{"formula": "VBa2N3", "sg": "No. 64", "case": "hole trapped by its own lattice distortion", "xc": "DFT-r2SCAN", "remark": "no self-trapped carrier was found", "E_ST [eV]": 0.00}
{"formula": "RhSbSe", "sg": "No. 198", "case": "hole trapped by its own lattice distortion", "xc": "DFT-r2SCAN", "remark": "no self-trapped carrier was found", "E_ST [eV]": 0.00}
{"formula": "HgCd2Se3", "sg": "Cc", "case": "self-trapped hole", "xc": "r2SCAN+rVV10", "remark": "no self-trapped carrier was found", "E_ST [eV]": 0.00}
{"formula": "Zn2SiO4-III", "sg": "Pnma", "case": "self-trapped electron", "xc": "DFT-r2SCAN", "remark": "no self-trapped carrier was found", "E_ST [eV]": 0.00}